Calculated properties

Formula; Space group; System; Method; Remark; Result
HgCdS₂; R3m; (112̄0) facet, t_film = 10.5 Å; PBE; -; "mean NN distance 2.526 Å; extent of the slab's atomic coordinates along the surface normal 8.783 Å; minimum atomic pair distance r_min 2.476 Å"
Ti2CN; R-3m; (10-10) surface, 5.2 Å film; PBE; -; "mean NN distance 1.953 Å; extent of the slab's atomic coordinates along the surface normal 4.168 Å; minimum atomic pair distance r_min 1.927 Å"
CuTa; P6̄m2; (112̄0) facet, t_film = 7.0 Å; PBE; -; "mean NN distance 2.607 Å; extent of the slab's atomic coordinates along the surface normal 5.372 Å; minimum atomic pair distance r_min 2.487 Å"
InGaAs2; P3m1; (11-20) surface, 4.2 Å film; PBE; -; "mean NN distance 2.483 Å; extent of the slab's atomic coordinates along the surface normal 2.802 Å; minimum atomic pair distance r_min 2.435 Å"
geikielite (magnesium titanate); R3̄; (0001) facet, t_film = 9.2 Å; PBEsol; -; "mean NN distance 1.887 Å; extent of the slab's atomic coordinates along the surface normal 7.279 Å; minimum atomic pair distance r_min 1.835 Å"
manganese (Mn); Fm3̄m; (001) facet, t_film = 13.8 Å; PBEsol; doubtful; "mean NN distance 2.409 Å; extent of the slab's atomic coordinates along the surface normal 11.93 Å; minimum atomic pair distance r_min 2.376 Å"
Ga2Se3; -; (010) film, about 12 Å thick, with Te for the outermost Se; PBEsol; -; "mean NN distance 2.401 Å; z_max − z_min of the atomic positions 10.69 Å; nearest-neighbour distance from a substitution site to the rest of the slab 2.510 Å"
MoWTe₄; Cm; 2D form, 1L nanosheet; PBE+D3(BJ); -; "mean NN distance 2.721 Å; z_max − z_min of the atomic positions 3.641 Å; a 3.508 Å; cell length b 6.077 Å"
Pt₂SSe₂Te; Cm; (010) facet, t_film = 3.8 Å; PBE; -; "mean NN distance 2.371 Å; extent of the slab's atomic coordinates along the surface normal 2.590 Å; minimum atomic pair distance r_min 2.275 Å"
SnSiC₂; R3m; (112̄0) facet, t_film = 6.6 Å; PBEsol; -; "mean NN distance 1.902 Å; extent of the slab's atomic coordinates along the surface normal 5.424 Å; minimum atomic pair distance r_min 1.809 Å"
CuTaO3; R-3c; (11-20) surface, 10.3 Å film; PBEsol; -; "mean NN distance 1.892 Å; extent of the slab's atomic coordinates along the surface normal 10.31 Å; minimum atomic pair distance r_min 1.792 Å"
Nb2Mo3; C2/m; (110) surface, 12.7 Å film; r²SCAN; -; "mean NN distance 2.678 Å; extent of the slab's atomic coordinates along the surface normal 11.59 Å; minimum atomic pair distance r_min 2.577 Å"